DFT results

SevenNet-l3i5 (machine-learned potential) run on Fe₃Mo₃N (Fd3̄m), neutral Mo interstitial, 28-atom cell, from the pure elements (remark: not the ground state) finished: defect formation enthalpy ΔHf = 4.90 eV
r2SCAN+D3(BJ) run on HfSnS2Se2 (P2/m), sheet, 1 layer finished: ΔHf = -1.00 eV atom⁻¹
rigid-ion Morse (force field) run on ordered Mg₀.₇₅Zn₀.₂₅O (C2/m) finished: atomic volume = 9.4 Å³/atom
LDA run on Ga4Se3S (P3m1), Pb substituting for Ga (site 3 of 4), 1 in 16 (remark: doubtful: the moment doesn't fit the electron count, so bands are partly filled on this k-mesh) finished: net spin magnetization integrated over the cell = 0.662 μB, largest local spin magnetic moment μ_spin = 0.194 μB
LDA run on wurtzite SZn, substitutional P impurity at the S site, 1 in 18 finished: calculated widest band gap in the vicinity of the Fermi level = 1.621 eV, calculated energy separation between the highest filled and lowest empty states = 0.000 eV [observed: undoped SZn (2H, P63mc): band gap = 3.91 eV (2 K, gap at Gamma)]
GGA-PBEsol run on ordered Si₀.₅Sn₀.₅ (R3̄m), (101̄1) facet, 7.1 Å film, hydrogen-capped finished: E_surf with the bulk solid and H₂ molecules as reference states = 0.332 J m⁻²
WC run on RuTeTi (F4̄3m), (110) facet, 8.6 Å film finished: calculated Eg = 0.26 eV
r2SCAN+D3(BJ) run on HfSnSSe3 (P3m1), Te substituting for S, 1 in 4 finished: a-axis length = 3.773 Å, cell length c = 12.50 Å, average nearest-neighbor distance at the 3-coordinate dopant site = 2.866 Å, atomic volume change ΔΩ/Ω0 = 3.425 %